r2SCAN+D3(BJ) gives monoclinic Y$_{2}$Bi$_{2}$Se$_{3}$Te$_{3}$ [Cm, #8] a shortest distance from Te to its first shell of neighbours of 2.989 Å and a longest distance from Te to its first shell of neighbours of 3.252 Å.

PBE+D3(BJ) predicts that monoclinic As$_{2}$Te$_{3}$ [C2/m, #12] has a shortest distance from Te to its first shell of neighbours of 2.685 Å and a longest distance from Te to its first shell of neighbours of 3.126 Å.

r2SCAN+D3(BJ) gives monoclinic WMo$_{3}$SeTe$_{7}$ [Pm, #6] a shortest distance from Te to its first shell of neighbours of 2.693 Å and a longest distance from Te to its first shell of neighbours of 2.818 Å.

rev-vdW-DF2 predicts that monoclinic SnGe$_{3}$Se$_{3}$Te [Pm, #6] has a shortest distance from Te to its first shell of neighbours of 2.777 Å and a longest distance from Te to its first shell of neighbours of 2.840 Å.

PBE+D3(BJ) predicts that MoTe2 [P21/m] has a shortest distance from Te to its first shell of neighbours of 2.701 Å and a longest distance from Te to its first shell of neighbours of 2.804 Å.

r2SCAN+rVV10 gives monoclinic ordered In$_{2}$S$_{1.5}$Te$_{1.5}$ [C2/m, #12] a shortest distance from Te to its first shell of neighbours of 2.802 Å and a longest distance from Te to its first shell of neighbours of 3.098 Å.

GGA-PBEsol predicts that Cd3SeTe2 [C2] has a shortest distance from Te to its first shell of neighbours of 2.811 Å and a longest distance from Te to its first shell of neighbours of 2.833 Å.